Calculated properties

## orthorhombic carbon subsulfide (C3S2) (Cmce)
r²SCAN+rVV10 results
formation energy: 0.66 eV per atom